DFT results

Task: estimate the AM05 result for CoPdB2 (space group Pmc21, orthorhombic) (lattice fixed to that of CoNiB2).
Answer: density of states within about 0.2 eV of the Fermi level 0.513 states/eV per atom

Q: What does mBEEF give for La2Pt4GaAl3 (space group P-4m2, tetragonal)?
A: The density of states within about 0.2 eV of the Fermi level is 0.727 states/eV per atom.

Task: estimate the PBEsol+SOC result for CoIn8 (space group P-62m, hexagonal).
Answer: density of states within about 0.2 eV of the Fermi level 0.444 states/eV per atom

Q: What does r2SCAN give for Mg2Be2ZnTe5 (space group R3m, rhombohedral) (pressure: 2 GPa)?
A: The density of states within about 0.2 eV of the Fermi level is 0.204 states/eV per atom.

Q: What does r2SCAN give for RhCuSn3 (space group I4mm)?
A: The density of states within about 0.2 eV of the Fermi level is 0.545 states/eV per atom.

Task: estimate the r2SCAN result for RuPtNiAl (space group F-43m, cubic) (remark: doubtful: the average over energy may be far from the value at the Fermi level itself, and can even change the other way).
Answer: density of states within about 0.2 eV of the Fermi level 1.427 states/eV per atom

Q: What does PBEsol give for Ti3Ru4Sb (space group R-3m)?
A: The density of states within about 0.2 eV of the Fermi level is 0.724 states/eV per atom.

Q: What does HSE06+D3(BJ) give for TiZr2Se3Te2S (space group Cm, monoclinic)?
A: The density of states within about 0.2 eV of the Fermi level is 0.099 states/eV per atom.